Simulation summary

A neutral N vacancy (V_N) in ZrNI in R3̄m, No. 166 (24-atom cell) was studied in HSE (remark: doubtful), where its total magnetic moment per cell equals 0.500 μ_B and its max. atomic spin moment ms equals 0.053 μ_B. Within GGA-PBEsol, a sheet of Pd2Pt2TeSe3S4 (remark: doubtful) is found to have an ionization potential of 5.16 eV. As measured, bulk CsCl (CsCl type, Pm-3m) has a band gap of 8.3 eV (mostly low-temperature values). α-CsCl (110) in Pm3̄m, No. 221 (8.4 Å film) was studied in PBE+D4, where its computed direct gap Eg,dir equals 4.258 eV. Within GGA-PBE, a neutral Mg vacancy (V_Mg) (site 2 of 2) in Mg₂GeSiN₄ in Pc, No. 7 (32-atom cell, from the pure elements) is found to have a defect formation energy of 6.02 eV. SnSi₃Ge₂N₈ in Pm, No. 6 was studied in GGA-PBEsol, where its average electron effective mass equals 0.37 mₑ. Within PBE+D3(BJ), S substituting for Cl in Rb2SbCl6 in Fm-3m (1 in 24) (remark: doubtful: it includes the strain energy of another functional's geometry) is found to have a substitution energy of 1.90 eV. The (0001) surface of Zn2Ti3O8 in R-3m (4.7 Å film) was studied in GGA-PBEsol, where its electron affinity equals 3.92 eV. Within r²SCAN, Ba₄ZrTiSn₂O₁₂ in I4/mmm, No. 139 (remark: doubtful) is found to have a direction-averaged hole mass mh (harmonic mean) of 1.466 mₑ. Within GGA-PBE, a neutral N interstitial (Nᵢ) in Li₁₆Nb₂N₈O in R3̄, No. 148 (27-atom cell) is found to have a total magnetic moment per cell of 1 μ_B and a max. atomic spin moment ms of 0.299 μ_B. Within DFT-LDA, a substitutional Na impurity at the Ba site (Na_Ba) in BaSrCuO₂Br in R3m, No. 160 (1 in 4) (remark: doubtful) is found to have a total magnetic moment per cell of 0.000 μ_B and a max. atomic spin moment ms of 0.000 μ_B. Within GGA-PBE, a neutral Nb vacancy (V_Nb) (next to 2 C and 4 N) in Nb₂CN in Pmm2, No. 25 (32-atom cell) is found to have a mean radial shift ⟨Δr⟩ of the defect's first neighbours (negative if inward) of 0.156 Å and a largest host-atom relaxation distance of 0.169 Å. CoPtAl₂ in P2₁, No. 4 was studied in GGA-PBEsol, where its cell length a equals 4.713 Å, its unit-cell edge length b equals 4.748 Å, its c equals 4.724 Å, its mass density equals 9.675 g/cm³, its mean nearest-neighbour distance equals 2.431 Å and its interaxial angle β in the conventional cell equals 90.51 deg.